Computed values

In4Au3MgSr2 [P-4m2, No. 115] by DFT (r2SCAN) -> ρλ product along the least favorable axis 18.3 ×10⁻¹⁶ Ω m²
InY3O [P63/mmc, No. 194] by DFT (r2SCAN) -> ρλ product along the least favorable axis 30.2 ×10⁻¹⁶ Ω m², current spin polarization 19 %
La2Fe12P7 [Pm] by DFT (r2SCAN) -> ρλ product along the least favorable axis 71.3 ×10⁻¹⁶ Ω m², current spin polarization 25 %
ScRh6SiAs3 [P-6m2] by DFT (r2SCAN) -> ρλ product along the least favorable axis 20.8 ×10⁻¹⁶ Ω m²
Al3Ga4AgCa2 [P-4m2, No. 115] by DFT (r2SCAN) -> ρλ product along the least favorable axis 71.9 ×10⁻¹⁶ Ω m²
In2Ir2Ba [I4/mmm, No. 139] by DFT (r2SCAN) -> ρλ product along the least favorable axis 21.9 ×10⁻¹⁶ Ω m²
CoY2 [C2/m, No. 12] by DFT (r2SCAN) -> ρλ product along the least favorable axis 40.6 ×10⁻¹⁶ Ω m²
Pd12BaGe6 [R-3m, No. 166] by DFT (r2SCAN) -> ρλ product along the least favorable axis 23.4 ×10⁻¹⁶ Ω m²
Al2AgPd8 [Immm, No. 71] by DFT (r2SCAN) -> ρλ product along the least favorable axis 16.8 ×10⁻¹⁶ Ω m²
AuTi5 [Cmmm, No. 65] by DFT (r2SCAN) -> ρλ product along the least favorable axis 33.0 ×10⁻¹⁶ Ω m²
LaIrPdP2 [P4/nmm] by DFT (r2SCAN) -> ρλ product along the least favorable axis 45.5 ×10⁻¹⁶ Ω m²
SnRh2SrP [P4/nmm, No. 129] by DFT (r2SCAN) -> ρλ product along the least favorable axis 27.5 ×10⁻¹⁶ Ω m²
Rh3CaSb2 [C2/m, No. 12] by DFT (r2SCAN) -> ρλ product along the least favorable axis 89.2 ×10⁻¹⁶ Ω m²
Rh2Cr [Cmcm, No. 63] by DFT (r2SCAN) -> ρλ product along the least favorable axis 20.7 ×10⁻¹⁶ Ω m²
AlPdLa [Pnma, No. 62] by DFT (r2SCAN) -> ρλ product along the least favorable axis 50.1 ×10⁻¹⁶ Ω m²
Ag4Sr3Si4 [Immm, No. 71] by DFT (r2SCAN) -> ρλ product along the least favorable axis 23.5 ×10⁻¹⁶ Ω m²
AgAuSbTe3 [P21/m] by r2SCAN+rVV10 -> ρλ product along the least favorable axis 31.5 ×10⁻¹⁶ Ω m²
Cu5Ni5Y2 [Pmmm, No. 47] by DFT (r2SCAN) -> ρλ product along the least favorable axis 18.7 ×10⁻¹⁶ Ω m²
Al3Ni2Tm [P6/mmm, No. 191] by DFT (r2SCAN) -> ρλ product along the least favorable axis 19.5 ×10⁻¹⁶ Ω m²
Al3AuFe2 [P4/mmm, No. 123] by DFT (r2SCAN) -> ρλ product along the least favorable axis 48.9 ×10⁻¹⁶ Ω m²
Au2RhBa4 [C2/m, No. 12] by DFT (r2SCAN) -> ρλ product along the least favorable axis 35.4 ×10⁻¹⁶ Ω m², current spin polarization 3 %
Nb3S4 [P63/m] by DFT (r2SCAN) -> ρλ product along the least favorable axis 108 ×10⁻¹⁶ Ω m²
Ga9Rh3Zr2 [Cmcm, No. 63] by DFT (r2SCAN) -> ρλ product along the least favorable axis 92.0 ×10⁻¹⁶ Ω m²
LaIr2Si [I41/amd] by DFT (r2SCAN) -> ρλ product along the least favorable axis 46.4 ×10⁻¹⁶ Ω m²
Mg2BaGeSi [I4mm, No. 107] by DFT (r2SCAN) -> ρλ product along the least favorable axis 69.9 ×10⁻¹⁶ Ω m²
SnGa2Pt8 [C2/m, No. 12] by DFT (r2SCAN) -> ρλ product along the least favorable axis 17.2 ×10⁻¹⁶ Ω m²
Mg6CuAu5 [Cmmm] by DFT (r2SCAN) -> ρλ product along the least favorable axis 10.8 ×10⁻¹⁶ Ω m²
Ag11La3 [Immm, No. 71] by DFT (r2SCAN) -> ρλ product along the least favorable axis 26.3 ×10⁻¹⁶ Ω m²
Sr6AuAs2N [P21/c] by r2SCAN+rVV10 -> ρλ product along the least favorable axis 705 ×10⁻¹⁶ Ω m²
In3Cu2Sc3 [P-62m, No. 189] by DFT (r2SCAN) -> ρλ product along the least favorable axis 24.9 ×10⁻¹⁶ Ω m²
ScFe2Ga2C [P4/mmm] by DFT (r2SCAN) -> ρλ product along the least favorable axis 19.6 ×10⁻¹⁶ Ω m²
Y5GeTe5 [C2/m] by r2SCAN+rVV10 -> ρλ product along the least favorable axis 51.8 ×10⁻¹⁶ Ω m²